Calculated properties

LAK with a full core hole on r²SCAN geometries predicts that an O atom (of a hydroxyl; neighbours Zn at 2.03 Å (which has 4 O), Zn at 2.11 Å (4 O), Zn at 2.12 Å (4 O); H at 0.971 Å; 0.97 Å from the defect) at interstitial H (charge +1; as a hydroxyl; nearest metals Zn at 2.5 Å, Zn at 2.6 Å, Zn at 2.6 Å, In at 2.7 Å and In at 3.2 Å) in InGaZnO4 in a low-density amorphous state at 5.24 g/cm³ (remark: such values missed their lab check; a learned potential made the glass; includes a lasting rearrangement of the glass) has an O K-edge absorption onset shift relative to the same atom without the defect of 1.66 eV and a shift of the intensity-weighted mean energy of the O K-edge absorption vs. the same atom with the defect absent of 0.80 eV.